Within HSE06 on r2SCAN+rVV10 geometries, a free-standing (011) film of 8 cation layers cut from monoclinic (P21/c) ZrO2 (at +3% biaxial strain, bare) (remark: not checked against measurements; the k-mesh can miss a band edge) is found to have an EA (bulk band edge, mean of both faces) of 1.60 eV.

Within HISS, interstitial H near the interface of Si3N4 on the polar faces of Al0.25Ga0.75N (1.7 Å into the amorphous Si3N4 from interface 1, the metal face, (0001), of Al0.25Ga0.75N against Si3N4, bonded to 1 N at charge +1, bonded to 1 Ga at charge -1, Fermi level at the VBM of Al0.25Ga0.75N, against H2 molecules) (remark: one site in one model; the defect moves or rebonds away from this site; not checked against measurements) is found to have a formation energy (q = +1) of -3.22 eV.

One impact of a neutral 15 eV He atom on bare (100) face of W (incident along the normal, on a line that passes 0.90 Å from W at the top and 1.31 Å from W 1.5 Å below the top, slab at 0 K) was studied in r2SCAN molecular dynamics (remark: not checked against measurements; one trajectory, not a mean), where its final translational energy E$_f$ of scattered He equals 14.07 eV, its energy ratio E$_1$/E$_0$ of the scattered He projectile equals 93.8 %, its angle between the outgoing direction of the reflected He and the surface normal equals 41 ° and its lab-frame scattering angle of reflected He w.r.t. its incident direction equals 139 °.

Within PBE0-D3(BJ)/SMD//B3LYP-D4, neutral Si–N bond hydrolysis in Si(CH$_3$)(NH$_2$)$_2$–NHSiH$_3$ (SiCN cluster model) in water (associative reaction in pure water with 3 more waters included explicitly) (remark: this method missed its lab check; in ωB97M-V/SMD it lies below a neighboring minimum, so is no barrier from that side) is found to have a ΔG‡ for H transfer via TS3 measured from the separated reactants at 25 °C of 22.3 kJ mol⁻¹.